Within DFT (r2SCAN), CaAuSi2 [P21/m, #11] is found to have a mean interband ε2 from 800 to 2500 nm of 11.
C8H10CuN8O6 [P-1] was studied in r²SCAN+rVV10, where its formation energy equals -0.20 eV per atom.